* diamond (C), Na substitutional, charge -1, spin 1, about C2v symmetry, nucleus: C with 3 C at 1.47 Å and 1 Na at 1.93 Å, 3.09 Å from the atom with the most spin, mean of 2 alike: r²SCAN on HSE06 geometries (remark: in a test radical the isotropic part was over 25% off the all-electron value) carbon-13 contact hyperfine coupling 12.6 MHz, anisotropic ¹³C HFC A_aniso (A∥ = A_iso + 2A_aniso) 7.87 MHz